{"compound": "Al3Sc(111) slab with one Br atom substituted at the Sc site 0.2 Å below its Al/Sc-terminated surface", "system": "Br does not stay on-site when relaxed", "method": "r2SCAN+rVV10 on rescaled rev-vdW-DF2 geometries", "remark": "the same calculation in rev-vdW-DF2 missed its lab check on pure metals", "substitution energy (Br taken from gaseous HBr minus ½ H2, Sc returned to solid Sc) [eV]": 0.73, "segregation energy (from the like site 4.9 Å deep, negative if this site is favored) [eV]": -4.37}
{"compound": "tetragonal WSi2", "space_group": "I4/mmm", "method": "RPBE + Boltzmann transport with electron-phonon scattering", "remark": "the same calculation in r2SCAN missed its lab check", "phonon-limited resistivity at 295 K (along a) [μΩ cm]": 14.4, "phonon-limited resistivity at 295 K (along c) [μΩ cm]": 9.48, "phonon-limited resistivity at 295 K (from the conductivity's mean over directions) [μΩ cm]": 12.3, "electron mean free path at 295 K, as ρλ over the phonon-limited resistivity [nm]": 39.6}
{"compound": "otherwise hydrogen-covered silicon (110) surface", "system": "reaction BH3(g) → BH2* + H* (dissociative adsorption; BH2 goes to the Ge atom and H to the Si atom) at two bonded surface atoms (bare Si and bare Ge), in-plane supercell area 1.25 nm²", "method": "HSE06-D3(BJ)//r2SCAN+rVV10", "remark": "r2SCAN+rVV10 missed its lab check on barriers", "activation barrier (from the adsorbed state) [eV]": 0.06, "transition-state energy (relative to the separated reactants) [eV]": -1.55, "reverse barrier [eV]": 0.32}
{"compound": "alpha-Al2O3", "space_group": "R-3c", "system": "interstitial Ru (Ru(i)), spin magnetic moments of 0 and 1 μB in charge states +2 and +1, respectively", "method": "HISS", "remark": "such values missed their lab check", "emission width at 0 K (electron capture at charge +2) [eV]": 0.83, "emission width at 0 K (hole capture at charge +1) [eV]": 0.85}
{"compound": "(001) SrTiO3/BaZrO3 perovskite SL", "system": "cation planes per layer: 2/2, stress: zero, SG Pc", "method": "HSE06 on r2SCAN+rVV10 geometries", "remark": "not checked against measurements", "computed band gap [eV]": 4.36}
{"compound": "Cu_i in a-SiN:H ([H] = 20 at.%)", "system": "ground-state site in each structural model, averaged over models", "method": "r²SCAN", "remark": "not checked against measurements; the glass is a bond-switching model; the guest binds to a flaw of the glass in some cells; inside a band", "transition level above valence band (+2/+1) [eV]": -0.07}
{"compound": "gas-phase dissociative electron attachment e⁻ + MoCl5(NHMe2) → MoCl4(NHMe2)⁻ + Cl", "method": "r2SCAN-D4//ωB97X-D3(BJ)", "remark": "not checked against measurements", "thermochemical threshold energy at 0 K [eV]": -0.42}
{"compound": "carbon segregated at the Ru(0001)∥N-terminated WC-type TaN(0001) coincidence interface", "system": "preferred site, area per solute 1.01 nm², surface cell ratio 16:13, relative rotation 13.9°, residual TaN strain 2.2% / 2.2%", "method": "r²SCAN", "remark": "an idealized interface, with no sites tried inside the TaN", "shortest C-Ru distance from the solute [Å]": 1.96, "Bader charge of the C solute [e]": -0.84, "Voronoi volume of the C solute [Å³]": 8.2}
{"compound": "gaseous RhOCl2", "system": "name: dichlorooxorhodium", "method": "ωB97M-V//ωB97X-D3(BJ)", "ground-state spin multiplicity": 2}
{"compound": "the reaction CCHCHCH(C)O* → CCHCHCHO* + C* on Ru(10-11)", "method": "optB88-vdW//rev-vdW-DF2", "remark": "the same calculation in rev-vdW-DF2 missed its lab check", "activation barrier from the adsorbed reactant [eV]": 0.57}
{"compound": "gas-phase dipolar dissociation e⁻ + CF3CHFCF3 → CF3CHF⁻ + CF3⁺ + e⁻", "system": "parent molecule: 1,1,1,2,3,3,3-heptafluoropropane", "method": "r2SCAN-D4//ωB97X-D3(BJ)", "remark": "not checked against measurements", "thermochemical threshold energy at 0 K [eV]": 11.43}
{"compound": "SiO2/GaN stack with interfaces on the polar GaN faces", "system": "Si atom (bonded to 3 O at 1.60 to 1.66 Å and 1 Ga at 2.62 Å; 1.5 Å from the defect's centre; 1.8 Å into the amorphous SiO2 from the interface at the Ga face (0001) of GaN) at an O vacancy (charge 0; 1.2 Å into the amorphous SiO2 from the interface at the Ga face (0001) of GaN) in a stack", "method": "PBEsol ΔSCF on HSE06 geometries", "remark": "atoms' shifts narrowly missed their lab check; one small model of the interface; the frozen core made Si's shifts 12% too large in test molecules", "core-level Si 2p binding-energy shift (relative to the mean line inside the amorphous SiO2 without the defect) [eV]": -1.35, "initial-state part of the Si 2p shift (relative to the mean line inside the amorphous SiO2 without the defect) [eV]": -0.19, "final-state (screening) part of the Si 2p shift (relative to the mean line inside the amorphous SiO2 without the defect) [eV]": -1.16}
{"compound": "reaction Co(SiH3)(CO)(g) + e⁻ → Co(CO)⁺(g) + SiH3(g) + 2e⁻", "method": "B2GP-PLYP-D3(BJ)//ωB97X-D3(BJ)", "remark": "not checked against measurements", "thermochemical threshold energy at 0 K [eV]": 9.56}
{"compound": "β-Si3N4(0001) with 6.0 NH2 and 6.0 NH per nm²", "system": "adsorbed product of the step N-H* + Sn(NMe2)4 → N-Sn(NMe2)3* + HNMe2, coverage 0.67 per nm²", "method": "r2SCAN on r2SCAN+rVV10 geometries", "remark": "the product may have lower forms", "shift of the vacuum level by the adsorbate (relative to the adsorbate-free surface) [eV]": 0.03}
{"compound": "second intermediate in the aqueous cleavage of the Si-O bond of Si(OH)2F-OH by HF", "system": "3 further explicit waters, etchant at 1 mol/L, associative path; at this point: adduct", "method": "ωB97M-V/SMD//B3LYP-D4", "Si-O Wiberg bond order (bond to the leaving group)": 0.43, "intrinsic atomic orbital charge on the central Si [e]": 1.98, "intrinsic atomic orbital charge on the leaving O [e]": -0.73}
{"compound": "rutile GeO2", "system": "As–vacancy complex (As(Ge)–V(O)), charge +1, atom: As with 5 O at 1.90 to 2.03 Å, part of the defect", "method": "r2SCAN ΔSCF", "remark": "such values missed their lab check", "core-level As 3d binding-energy shift (relative to As on Ge's site at charge +1) [eV]": -1.46, "initial-state part of the As 3d shift (relative to As on Ge's site at charge +1) [eV]": -1.61, "final-state (screening) part of the As 3d shift (relative to As on Ge's site at charge +1) [eV]": 0.15}
{"compound": "bare RuAl (110) substrate", "system": "surface Ru atom (bonded to 6 Al and 4 Ru, and to S of the adsorbate; 0.1 Å above the adsorbate-free surface's top heavy atom; one of 2 alike) beside reacted COS (split into CO (on Ru) and S (on Al and Ru)), 1.00 nm⁻² coverage", "method": "r2SCAN+rVV10", "remark": "other products may be lower", "shortest bond length Ru-Al [Å]": 2.53, "longest bond length Ru-Al [Å]": 2.70, "shortest bond length Ru-Ru [Å]": 2.88, "longest bond length Ru-Ru [Å]": 3.06, "bond length Ru-S (to the adsorbate) [Å]": 2.26}
{"compound": "clean Ru(0001) vs. a-Si3N4 bearing 4.3 NH2/nm² and 4.3 NH/nm²", "system": "initial uptake of bis(ethylcyclopentadienyl)ruthenium after the inhibitor butanal (100 Pa; a full layer wherever it stays), under 10 Pa of precursor", "method": "transition-state theory on r2SCAN+rVV10 (no better than guessing on published processes)", "remark": "this method missed its lab check on sticking probabilities; first steps on ideal surfaces, not a film's selectivity; one patch of a glass that a learned potential made; the slab has a lower form; this approach missed its lab check on selectivity; uptake on Ru(0001) is rough; uptake on Si3N4 is rough", "log10 of the uptake rate on Ru(0001) over that on Si3N4 (150 °C)": 11.7, "log10 of the uptake rate on Ru(0001) over that on Si3N4 (250 °C)": 9.5, "log10 of the uptake rate on Ru(0001) over that on Si3N4 (350 °C)": 7.9}
{"compound": "GaN (gallium nitride)", "system": "Fe on the Ga site (Fe(Ga)), charge 0, spin 5/2, about C3v symmetry, nucleus: Ga with 4 N at 1.95 to 1.96 Å, 5.18 Å from the atom with the most spin", "method": "r2SCAN on HSE06 geometries", "remark": "the isotropic part lacks core polarization; in a test radical the isotropic part was over 25% off the all-electron value", "isotropic ⁶⁹Ga hyperfine coupling a [MHz]": -0.65, "axial ⁶⁹Ga hyperfine coupling b (A∥ = a + 2b) [MHz]": 0.10}
{"compound": "the gas-phase reaction ZnH(OEt) → ZnH(OH) + C2H4", "method": "ωB97M-V//PBE0-D3(BJ)", "remark": "not checked against measurements", "reaction enthalpy at 298 K [kJ/mol]": 47.5, "Gibbs energy of reaction at 298 K and 1 bar [kJ/mol]": 6, "Gibbs energy of reaction at 500 K and 1 bar [kJ/mol]": -24, "Gibbs energy of reaction at 700 K and 1 bar [kJ/mol]": -54}
{"compound": "gaseous TiMe⁻", "system": "triplet, anion of: methyltitanium", "method": "ωB97X-D3(BJ)", "Ti-C distance [Å]": 2.196}
{"compound": "Be + I system (two neutral atoms in free space)", "system": "lowest electronic state found, relative to the separated-atom limit", "method": "scalar-relativistic MP2", "remark": "not checked against measurements; the basis may hold a barely bound electron too tightly", "interaction energy (0.3 Å apart) [eV]": 1740.3}
{"compound": "a-Ta2O5 slab with 4.7 surface OH per nm²", "system": "reaction [C2H3O2]* + MoCl5 → Cl* + [C2H3O2]MoCl4* at a full inhibitor layer of acetic acid (bound by AcOH + OH* → C2H3O2* + H2O; 3.9 per nm²), less one molecule per cell,, lateral cell area 1.27 nm², under 10 Pa of gas", "method": "transition-state theory on HSE06-D3(BJ)//r2SCAN+rVV10", "remark": "not checked against measurements; a higher saddle may lie on the way; an unconfirmed saddle; in the adsorbed product the ligand only bridges to the surface; one patch of a glass that a learned potential made; other bonds change too; the product can fall back, so it assumes a further step that takes 1 s; the slab has a lower form; with estimated vibrations", "log10 of the net rate per site in s⁻¹, ignoring competing reactions (250 °C)": -3.0, "log10 of the net rate per site in s⁻¹, ignoring competing reactions (400 °C)": -2.4, "log10 of the net rate per site in s⁻¹, ignoring competing reactions (550 °C)": -3.8}
{"compound": "Mo", "space_group": "Im-3m", "system": "Bi on Mo's site at the 1/2⟨111⟩ screw dislocation, Burgers vector 1/2⟨111⟩, line along ⟨111⟩, one defect per 8.1 Å of line", "method": "GGA-PBEsol", "remark": "the same calculation in r2SCAN missed its lab check in other metals", "binding energy to the dislocation (positive if they attract) [eV]": 0.85}